DFT results

Compound	Space group	Method	Result
Sr2CdO3	P-3m1	HSE06	calculated minimum direct energy gap 3.85 eV
CaV₄O₁₀	#25	r2SCAN+U	maximum atomic magnetic moment μ_max 0.69 μ_B; saturation magnetisation μ_0M_s 0.00 T; FM stabilisation energy against the most favourable competing order -23 meV per magnetic atom
(2 1 1̄)-oriented TlVCl₆ surface	#15	r2SCAN+rVV10	surface energy σ 0.22 J/m2
MgCd4S5	I-4	DD-RSH-CAM with spin-orbit coupling	calculated Eg^dir − Eg (DD-RSH-CAM) 0.00 eV
NbSiSe	#129	r²SCAN	enthalpy of formation -0.75 eV/atom
Sn₄Sb	#166	r²SCAN	current spin polarization (I_maj − I_min)/(I_maj + I_min) 0.00 %; minimum plasma energy ħω_p over all directions 6.22 eV; ħω_p (largest principal component) 7.24 eV; resistivity scaling figure of merit ρ0 × λ 12.2 10⁻¹⁶ Ω m²; (ρλ)_min (best transport axis) 11.2 10⁻¹⁶ Ω m²; ρλ figure of merit along the least favorable axis 15.0 10⁻¹⁶ Ω m²
CuTiO₃	#9	r2SCAN+U	crystal density 5.15 g/cm³; energy above the convex hull of competing phases 77 meV/atom
Li2CdSi	F-43m	Meep, on r2SCAN+rVV10 with the gap of HSE06	wire-grid polarisation extinction ratio for 365 nm light 44.3 dB; wire-grid polarizer transmittance at 365 nm 62 %